{"compound": "GaSc₂N₃", "space_group": "I4/mmm", "method": "PBEsol", "remark": "without LO-TO splitting", "highest Γ-point phonon frequency [1/cm]": 647}
{"compound": "Ca₃N₂", "space_group": "P3̄m1", "system": "(101̄0) biaxial strain, ε = +1.2%", "method": "PBEsol", "remark": "without LO-TO splitting", "highest Γ-point phonon frequency [1/cm]": 414}
{"compound": "Pd₃Nb₂", "space_group": "Immm", "method": "HSE06", "remark": "without LO-TO splitting", "highest Γ-point phonon frequency [1/cm]": 210}
{"compound": "GaAuSTe", "space_group": "I2₁2₁2₁", "method": "rev-vdW-DF2", "remark": "without LO-TO splitting", "highest Γ-point phonon frequency [1/cm]": 287}
{"compound": "CsCl-type AlPd", "method": "LDA", "remark": "without LO-TO splitting", "highest Γ-point phonon frequency [1/cm]": 243}
{"compound": "GeSi₃O₈", "space_group": "Cmmm", "method": "r2SCAN", "remark": "without LO-TO splitting", "highest Γ-point phonon frequency [1/cm]": 933}
{"compound": "Al₄S₄TeSe", "space_group": "Cm", "method": "r2SCAN+D3(BJ)", "remark": "without LO-TO splitting", "highest Γ-point phonon frequency [1/cm]": 492}
{"compound": "Al2In2PAs3", "space_group": "C2/m", "system": "+1.2% biaxial strain in the (001) plane", "method": "r2SCAN", "remark": "without LO-TO splitting", "highest Γ-point phonon frequency [1/cm]": 245}